Simulation summary

DFT (PBEsol) run on Zn2Sn2Bi2PAs (P1) finished: formation energy = -0.01 eV per atom
BEEF-vdW run on tetragonal ordered Mg₀.₂Cd₀.₈Se (#119) finished: formation energy = -0.75 eV per atom
DFT (r2SCAN) run on Mg4IrPtSi2 (P-6m2) finished: formation energy = -0.67 eV per atom
DFT (r2SCAN) run on hexagonal Zn₃GeAl (#186) finished: formation energy = 0.16 eV per atom